{"compound": "RhF4 (rhodium fluoride)", "space_group": "Fdd2, #43", "method": "PBEsol+U", "elastic constant (C44) [GPa]": 22.6, "elastic constant (C55) [GPa]": 18.0, "elastic constant (C66) [GPa]": 44.5}
{"compound": "MgHg2Te3 (magnesium mercury telluride)", "space_group": "Cc, #9", "method": "r2SCAN+rVV10 and r2SCAN", "elastic constant (C11) [GPa]": 62.2, "elastic constant (C12) [GPa]": 32.4, "elastic constant (C13) [GPa]": 28.9, "elastic constant (C22) [GPa]": 62.6, "elastic constant (C23) [GPa]": 29.0, "elastic constant (C33) [GPa]": 67.4}